Q: What does ωB97M-V//r²SCAN+rVV10 give for the etch step (*Ge)2(*GeCl)GeCl + HCl(g) → (*Ge)(*GeCl)GeCl2 + *GeH (HCl breaking the Ge-Ge back bond) on Ge(100) 2×1 with both atoms of every dimer bearing one Cl (surface area of 1.28 nm² per cell) (remark: not checked against measurements)?
A: The adsorption energy before reaction (negative if bound) is -0.15 eV and the reaction energy (from the separated reactants to the product) is 0.31 eV.

Task: estimate the harmonic transition-state theory on RPBE//rev-vdW-DF2 result for the reaction MoOF* → MoF* + O* on Mo(321).
Answer: log10 of the forward rate constant in s⁻¹ (200 °C) 9.8, log10 of the forward rate constant in s⁻¹ (300 °C) 10.5, log10 of the forward rate constant in s⁻¹ (400 °C) 11.0 and log10 of the backward rate constant in s⁻¹ (300 °C, per site at unit coverages) 7.5

Q: What does HSE06 on r²SCAN+rVV10 geometries give for ZrO2 in the tetragonal P42/nmc structure with La replacing 12.5% of the cations, charge-balanced by vacancies on 3.12% of the O sites (fully relaxed, single Zr28La4O62 SQS) (remark: not checked against measurements; the polar phase is strongly distorted)?
A: The highest filled level relative to the polar Pca21 phase's (aligned at the anions) is -0.15 eV and the lowest empty level relative to the polar Pca21 phase's (aligned at the anions) is 0.14 eV.

Q: What does DD-r²SCAN give for substitutional chromium on the hafnium site (CrHf) in monoclinic HfO2 (most stable geometry for each charge state) (remark: the supercell may bias an open shell's anisotropy; not checked against measurements)?
A: The slope of the formation energy with tensile biaxial strain in the (001) plane (charge -1, Fermi level at the valence band top) is 82 meV/% and the slope of the formation energy with tensile strain under uniaxial stress along [100] (charge -1, Fermi level at the valence band top) is -34 meV/%.

Task: estimate the CCSD(T)//ωB97X-D3(BJ) result for the reaction SiH3SiH(g) → SiH(g) + SiH3(g) (remark: not checked against measurements).
Answer: bond dissociation energy at 0 K 2.62 eV

Q: What does r2SCAN meta-GGA give for a Ga atom (bonded to 5 O; 3.86 Å from the defect) at interstitial H (charge -1; as H on metal; nearest metals Ga at 1.7 Å, Zn at 1.8 Å, Zn at 2.1 Å, Zn at 3.3 Å and Ga at 3.7 Å) in low-density amorphous InGaZnO4 (5.53 g/cm³) (remark: not checked against measurements; a learned potential made the glass; usually not the lowest form at this charge; includes a lasting rearrangement of the glass; without the cell's charged background, about 0.2 eV higher per unit of positive charge; with the core hole its sign may differ)?
A: The initial-state Ga 1s binding-energy shift (relative to its element's mean in the defect-free film) is -0.09 eV and the initial-state Ga 1s binding-energy shift (relative to the same atom without the defect) is -0.07 eV.

Task: estimate the r²SCAN+rVV10 result for 3-hexyne adsorbed on Ru(0001), with a quarter layer of O in hcp hollows (2×2) (molecular adsorption, coverage 0.99 nm⁻²).
Answer: net Bader charge on the adsorbate -0.30 e and work function change on adsorption -1.13 eV

Q: What does transition-state theory on r²SCAN+rVV10 give for the reaction O-H* + Hf(MeCp)2Me(OMe) → O-Hf(MeCp)2(OMe)* + CH4 (Hf(MeCp)2Me(OMe) = methoxo(methyl)bis(methylcyclopentadienyl)hafnium) on OH-terminated amorphous Al2O3 (7.2 OH nm⁻²) (surface cell area 2.22 nm², p = 10 Pa) (remark: this method missed its lab check on sticking probabilities; one patch of a glass that a learned potential made; the slab has a lower form)?
A: The log10 of the reverse rate constant in s⁻¹ (250 °C) is -9.0 and the log10 of the reaction probability per collision (250 °C) is -2.3.

Q: What does transition-state theory on ωB97M-V//r²SCAN+rVV10 give for H2 adsorbed on a full inhibitor layer of hexamethyldisilazane (bound by SiMe3(NHSiMe3) + H* → SiC3H9* + SiC3H11N; 2.8 per nm²) on OH-terminated amorphous SiO2 (4.1 OH nm⁻²) (surface cell area 1.45 nm², p = 10 Pa) (remark: r2SCAN+rVV10 missed its lab check on layers' densities and losses; one patch of a glass that a learned potential made; the slab has a lower form)?
A: The log10 of the equilibrium fractional coverage by the intact molecule, ignoring reactions (250 °C) is -6.5.

Task: estimate the transition-state theory on optB88-vdW//r²SCAN+rVV10 result for the reaction C5H7O2* + H2O → Hacac + OH* at a full inhibitor layer of acetylacetone (enol) (bound by Hacac + OH* → C5H7O2* + H2O; 2.8 per nm²) on Cu2O(100) surface bearing 5.6 bridging OH groups per nm², representing the native oxide of copper (surface cell area 1.43 nm², p = 10 Pa) (remark: r2SCAN+rVV10 missed its lab check on layers' densities and losses).
Answer: Arrhenius activation energy of desorption of the gaseous product (250 °C) 0.75 eV and log10 of the rate constant of desorption of the gaseous product in s⁻¹ (250 °C) 10.0

Task: estimate the HSE06 on r²SCAN+rVV10 geometries result for Si-doped Pbcn HfO2 (6.25 cat.% Si) (-2% biaxial strain relative to the polar phase's (001) plane, lowest-energy orientation for this phase, one Hf30Si2O64 SQS cell) (remark: not checked against measurements).
Answer: energy relative to the polar Pca21 film -68.9 meV per formula unit

Task: estimate the DFT (PBEsol) result for Pca21-phase ZrO2 with silicon on 3.12% of its cation sites and charge-uncompensated vacancies on 3.12% of its O sites (fully relaxed, one Zr31SiO62 SQS, uniform switching through the tetragonal P4_2/nmc structure) (remark: not checked against measurements).
Answer: switching barrier 30.5 meV per formula unit, energy of the reversed state relative to the start, with the dopants left in place 16.0 meV per formula unit and spontaneous polarization (half the charge switched along c) 51.1 μC/cm²

Task: estimate the ωB97X-D3(BJ) result for the gas-phase Rh(CH2CHCH2)3 + Si2H6 ligand-exchange product complex before dissociation into RhH(CH2CHCH2)2 and CH2CHCH2SiH2SiH3 (singlet state).
Answer: Si-C distance (bond that the reaction forms) 1.89 Å and Si-C Mayer bond order (bond that the reaction forms) 1.03

Q: What does ωB97X-D3(BJ) give for the gas-phase oxidative addition Ir(Me-amd)(CO) + NH3 → IrH(Me-amd)(NH2)(CO) (Me-amd: N,N'-dimethylacetamidinate)?
A: The Hirshfeld charge on the Ir in the first reactant is 0.06 e, the N-H distance (reacting bond in the second reactant) is 1.01 Å, the N-H Mayer bond order (reacting bond in the second reactant) is 1.00 and the Hirshfeld charge on the N in the second reactant is -0.33 e.

Task: estimate the scalar-relativistic r²SCAN result for a neutral Ti atom interacting with a neutral In atom in vacuum (energy: CM frame, scattering: classical, potential: repulsive part, state: lowest found) (remark: not checked against measurements).
Answer: momentum-transfer cross section (at 100 eV) 4.47 Å², momentum-transfer cross section (at 300 eV) 2.67 Å², momentum-transfer cross section (at 1000 eV) 1.41 Å² and momentum-transfer cross section (at 3000 eV) 0.726 Å²

Task: estimate the LAK on r²SCAN geometries result for an O atom (neighbours Zn at 1.88 Å (which has 4 O), Zn at 1.97 Å (4 O), In at 2.06 Å (4 O); H at 2.29 Å; 2.29 Å from the defect) with the most spin in its sphere at interstitial H (charge 0; as H on metal; nearest metals Zn at 1.7 Å, In at 2.1 Å, In at 3.0 Å, In at 3.1 Å and In at 3.2 Å) in amorphous In-Zn oxide (In:Zn = 5:1) (remark: a learned potential made the glass; the structure isn't a minimum in HSE06; this form is never the stable one in HSE06).
Answer: net s spin on the atom (in its PAW sphere) 0.007 electrons and net p spin on the atom (in its PAW sphere) 0.286 electrons

Q: What does RPBE//rev-vdW-DF2 give for the reaction 2 Al3Ti(s) + AlH(CH3)2(g) → 2 TiC(s) + 7 Al(s) + 7/2 H2(g) (remark: this method missed its lab check, putting depositions too far uphill)?
A: The electronic reaction energy is 0.67 eV, the reaction free energy with each gas at 1 bar (200 °C) is -0.97 eV, the reaction free energy with each gas at 1 bar (300 °C) is -1.21 eV and the reaction free energy with each gas at 1 bar (400 °C) is -1.44 eV.

Task: estimate the HSE06 hybrid DFT result for substitutional phosphorus on the yttrium site (PY) in YAG (Al5O12Y3) (Ia-3d) (remark: the host's gap may be too narrow).
Answer: transition level above valence band (+2/0) 2.86 eV and transition level below conduction band (+2/0) 3.44 eV

Q: What does HSE06-D3(BJ)//r²SCAN+rVV10 give for the etch step *In + *PH + HCl(g) + H2O(g) → *In-Cl + *PH-H + H2O(g) (HCl splitting its H-Cl bond over In and PH, with H2O as the proton's relay) on InP(100)-(2×2), ending in P dimers with one H each (surface area of 1.39 nm² per cell) (remark: not checked against measurements; a lower path may exist)?
A: The activation barrier (from the adsorbed state) is 0.83 eV, the transition-state energy (relative to the separated reactants) is -0.08 eV and the reverse barrier (from the adsorbed products) is 1.04 eV.

Q: What does r²SCAN+rVV10 give for single Na atom on suspended 1H-MoS2 monolayer with three S-column vacancies surrounding a single ring (adsorption site, 75-atom periodic sheet)?
A: The highest filled level relative to the vacuum (on the atom's side) is -5.27 eV and the lowest empty level relative to the vacuum (on the atom's side) is -4.74 eV.

Q: What does r²SCAN+rVV10 give for a surface O atom (bonded to 2 Ti and 2 Sr; level with the surface's top heavy atom; one of 16 alike) of bare tetragonal SrTiO3(001), TiO2-ended (remark: the real surface's full reconstruction is left out)?
A: The shortest bond length O-Ti is 1.86 Å, the longest bond length O-Ti is 2.04 Å, the shortest bond length O-Sr is 2.63 Å and the longest bond length O-Sr is 2.72 Å.

Q: What does LAK on r²SCAN geometries give for an In atom (bonded to 6 O; 3.05 Å from the defect) at interstitial H (charge -1; as H on metal; nearest metals Ga at 1.6 Å, Zn at 2.1 Å, In at 3.1 Å, Zn at 3.2 Å and In at 3.3 Å) in amorphous In-Ga-Zn-O (In:Ga:Zn = 3:1:2) (remark: such values missed their lab check, which had only other elements; a learned potential made the glass; usually not the lowest form at this charge; includes a lasting rearrangement of the glass)?
A: The quadrupole coupling C_Q of ¹¹⁵In is 265 MHz.

Q: What does HSE06 hybrid DFT give for vanadium on W's site in free-standing monolayer WSe2 (2H) under 2% biaxial compression (remark: such sites, shapes and spins missed their lab check)?
A: The net spin moment (charge -1) is 0.0 μB, the distance from the V atom to its nearest neighbour, Se (charge -1) is 2.45 Å and the Bader charge of the V atom (charge -1) is 1.28 e.

Task: estimate the RPBE result for a single adatom of Ru on Co(0001) with one quarter of its top-layer sites taken by Zr (remark: the same calculation in r2SCAN+rVV10 missed its lab check on metal adatoms; the added element's arrangement is assumed).
Answer: adsorption energy from the free atom (negative if bound) -4.997 eV

Task: estimate the ωB97M-V/SMD//B3LYP-D4 with 12 explicit outer waters result for aqueous [PdCl(H2O)3]⁺ (square planar, singlet).
Answer: total intrinsic atomic orbital charge on the outer waters 0.44 e

Q: What does r²SCAN+rVV10 give for the etch step (*Si)2(*SiH)SiH + HF(g) + H2O(g) → (*Si)2SiHF + *SiH2 + H2O(g) (HF breaking the Si-Si dimer bond, with H2O as the proton's relay) on Si(100) 2×1 with both atoms of every dimer bearing one H (surface area of 1.18 nm² per cell)?
A: The length of the new Si-F bond in the product is 1.61 Å and the length of the new Si-H bond in the product is 1.48 Å.

Q: What does ωB97M-V without VV10//ωB97X-D3(BJ) give for gaseous SiPhCl2 (name: dichloro(phenyl)silicon) (remark: not checked against measurements)?
A: The mean static electronic polarizability is 19.1 Å³.

Q: What does a collision-limit estimate on PBE0-D3(BJ) with Lindemann falloff give for the gas-phase reaction CH3NHCHCH2 → CH3NCHCH2 + H (remark: not checked against measurements)?
A: The log10 of an upper bound on the rate constant in s⁻¹ (300 °C, in 100 Pa of N2) is -15.0.

Task: estimate the ωB97M-V/SMD//B3LYP-D4 result for the second intermediate in the aqueous oxidation of the Si-Si bond of SiH2(OH)-SiH(SiH3)2 (a cluster model of silicon) by H2O2 (3 further explicit waters, etchant at 1 mol/L, multistep oxidation; at this point: adduct).
Answer: Si-Si Wiberg bond order (bond to the leaving group) 0.95, intrinsic atomic orbital charge on the central Si 0.83 e and intrinsic atomic orbital charge on the leaving Si -0.02 e

Q: What does r²SCAN+rVV10 give for β-phase Si3N4(0001) with 6.0 nm⁻² OH and 6.0 nm⁻² NH, with 0.7 nm⁻² OH exchanged for Cl (surface area of 1.50 nm² per cell) (remark: the starting surface has a lower form)?
A: The highest occupied level of the slab's upper half (relative to vacuum) is -6.74 eV and the lowest unoccupied level of the slab's upper half (relative to vacuum) is -1.39 eV.

Q: What does r²SCAN+rVV10 give for wurtzite Al0.67Sc0.33N with Gd on 12.5% of the cation sites (stress-free, one quasi-random Al26Sc16Gd6N48 cell, single domain) (remark: not checked against measurements)?
A: The elastic constant C11 is 259 GPa, the elastic constant C12 is 146 GPa, the elastic constant C13 is 128 GPa, the elastic constant C33 is 192 GPa and the elastic constant C44 is 93 GPa.

Q: What does r²SCAN ΔSCF on r²SCAN+rVV10 geometries give for a surface Ti atom (bonded to 8 Si, and to F of the adsorbate; level with the adsorbate-free surface's top heavy atom; one of 3 alike) beside intact adsorbed hexafluorobutadiene on bare C54-TiSi2(001) (coverage 0.64 per nm²) (remark: its lab check passed, but had no case like this; the thin slab distorts; the surface is metastable, as it has a lower form; its calibration, in a metal, may not carry over; at best metastable, as a reacted form is lower)?
A: The core-level Ti 2p3/2 binding energy (from the Fermi level, calibrated to one measured line) is 453.91 eV.